Calculated properties

At the r2SCAN+rVV10 level, the Mössbauer hyperfine parameters of 121Sb in SnY4Sb2Se (space group P2/m) shows a ⟨δ⟩ relative to InSb of 1.49 mm/s. According to r2SCAN+rVV10, the 121Sb Mössbauer spectrum of La3TiSb5 (space group P63/mcm) has a ⟨δ⟩ relative to InSb of 0.31 mm/s.